{"compound": "Au2HgMg3", "space_group": "P4/mmm", "method": "DFT-HSE06", "density of states within about 0.2 eV of the Fermi energy [states/eV per atom]": 0.241}